First-principles data

| formula | space group | case | method | spin-up minus spin-down p occupation in the atom's PAW sphere [electrons] |
|---|---|---|---|---|
| alpha-quartz silicon dioxide | - | N_{O}–Al_{Si} complex, charge 0, spin 1, about C1 symmetry, nucleus: N with 1 Si at 1.77 Å and 1 Al at 1.93 Å, part of the defect and with the most spin | HSE06 | 1.160 |
| monoclinic HfO2 | P21/c | interstitial W, charge +3, spin 1/2, about C1 symmetry, nucleus: O with 1 W at 2.05 Å and 4 Hf at 2.13 to 2.51 Å, 2.05 Å from the atom with the most spin | HSE06 | 0.019 |